1. MgMnPt2N (P4/mmm): DFT-HSE06 (remark: not the ground state) net spin moment 0.8 μB per atom
2. Fe2Pt3Ni2 (I4mm): EAM (force field) (remark: doubtful: it relaxed to a cell whose proportions differ from the given one's by over 8%) Voigt–Reuss–Hill shear modulus 44.27 GPa, E_Hill 122.8 GPa, C11 282.8 GPa, C12 180.5 GPa, C13 194.0 GPa, C33 174.4 GPa
3. CrRh2Pb (I4/mmm), -1% biaxial strain in the (001) plane: PBEsol+DMFT largest screened d-shell local moment in the paramagnetic phase 3.654 μ_B, largest instantaneous d-shell moment m_inst 3.864 μ_B
4. C7H6BrN3O4S2 (P1): r2SCAN+D3(BJ)-ATM (remark: doubtful) hole effective mass (harmonic mean over directions) 4.812 m_0